{"compound": "orthorhombic As1 S3 Sb1", "space_group": "#62", "system": "Bi replacing Sb, sublattice concentration 1/8", "method": "r2SCAN+D3(BJ)", "remark": "doubtful: the cells may differ in a second way, such as a distortion that only some of them made, so their differences needn't come from the stated change", "substitution energy [eV]": -0.37}
{"compound": "Ti3InS6", "space_group": "P-3m1", "system": "Cl substituting for S (site 1 of 3), 1 in 24", "method": "DFT (r2SCAN)", "remark": "doubtful: it includes the strain energy of another functional's geometry", "substitution energy [eV]": -0.28}
{"compound": "CoSb2-type IrN2", "system": "Te replacing Ir, sublattice concentration 1/16", "method": "mBEEF", "remark": "doubtful: it includes the strain energy of another functional's geometry", "substitution energy [eV]": 3.20}
{"compound": "cubic Ni1 V3", "space_group": "#223", "system": "Al replacing Ni, sublattice concentration 1/8", "method": "SevenNet-0 (machine-learned potential)", "substitution energy [eV]": 0.20}